Q: What does DFT (r2SCAN) give for PbHgAg$_2$S$_2$TeSe (P1, #1)?
A: The density is 6.544 g/cm³, the mean distance to the nearest neighbour is 2.584 Å, the lattice constant a is 6.042 Å, the lattice constant b is 6.102 Å, the lattice constant c is 7.472 Å and the mean distance from the Pb site to its 4 nearest neighbours is 2.682 Å.

Task: estimate the DFT (r2SCAN) result for CuPt$_5$ (P4/mmm, #123).
Answer: density 19.58 g/cm³, mean distance to the nearest neighbour 2.699 Å, lattice constant a 2.754 Å, lattice constant c 11.62 Å and mean distance from the Pt site to its 12 nearest neighbours 2.763 Å

Task: estimate the DFT-PBEsol result for AlFe$_2$Ge (P4/mmm, #123).
Answer: density 7.726 g/cm³, mean distance to the nearest neighbour 2.452 Å, lattice constant a 3.993 Å, lattice constant c 2.849 Å and mean distance from the Al site to its 8 nearest neighbours 2.452 Å

Task: estimate the hybrid DFT (HSE06) result for ZnCd$_5$Se$_2$S$_2$Te$_2$ (Cm, #8).
Answer: density 5.322 g/cm³, mean distance to the nearest neighbour 2.570 Å, lattice constant a 15.99 Å, lattice constant b 4.336 Å, lattice constant c 10.30 Å and β of the conventional cell 105.2 °

Q: What does DFT (r2SCAN) give for Na4H2O2BrCl (Pm)?
A: The density is 2.527 g/cm³, the mean distance to the nearest neighbour is 1.857 Å, the lattice constant a is 6.129 Å, the lattice constant b is 3.697 Å, the lattice constant c is 7.340 Å and the β of the conventional cell is 107.5 °.

Task: estimate the DFT (r2SCAN) result for Co$_4$Y$_3$La (Imm2, #44).
Answer: density 6.213 g/cm³, mean distance to the nearest neighbour 2.569 Å, lattice constant a 4.673 Å, lattice constant b 9.124 Å, lattice constant c 8.041 Å and mean distance from La to its 6 nearest neighbours 2.948 Å

Q: What does DFT (r2SCAN) give for Heusler MnCo$_2$Sb (Fm$\bar{3}$m, #225)?
A: The density is 9.180 g/cm³, the mean distance to the nearest neighbour is 2.587 Å, the lattice constant a is 5.973 Å and the mean distance from the Sb site to its 8 nearest neighbours is 2.587 Å.

Task: estimate the DFT (r2SCAN) result for Mg2SeTe (I-42d).
Answer: density 3.553 g/cm³, mean distance to the nearest neighbour 2.640 Å, lattice constant a 6.210 Å, lattice constant c 12.37 Å and mean distance from the Mg site to its 4 nearest neighbours 2.689 Å